First-principles data

According to r2SCAN on HSE06 geometries, Co on Ti's site in tetragonal SrTiO3 [I4/mcm] (charge 0, spin 1/2, about C1 symmetry, nucleus: Co with 6 O at 1.82 to 1.95 Å, part of the defect and with the most spin) (remark: not checked against measurements; some of the distortion may be the host's own) has a ⁵⁹Co nuclear quadrupole coupling constant of -144 MHz.